Simulation summary

| formula | symmetry | system | theory | remark | energy relative to the P1 ordering with 54% unlike pairs [meV/atom] |
|---|---|---|---|---|---|
| As2 S1 Se3 Sr1 | P1 | P1 atomic arrangement with 41% mixed pairs | SCAN | doubtful: it includes the strain energy of another functional's geometry | 6.282 |